Computed values

With DFT (PBEsol), we obtain for hexagonal intermetallic AuZn5 (space group P-62m, hexagonal) (at 7.5 GPa) (remark: without LO-TO splitting) a highest-frequency Γ mode without LO–TO splitting of 234 cm-1.
Calculations on rhombohedral scandium nickel fluoride ScNiF6 (space group R-3, rhombohedral) (at 3 GPa) with DFT (PBEsol) (remark: doubtful; without LO-TO splitting) yield a highest-frequency Γ mode without LO–TO splitting of 607 cm-1.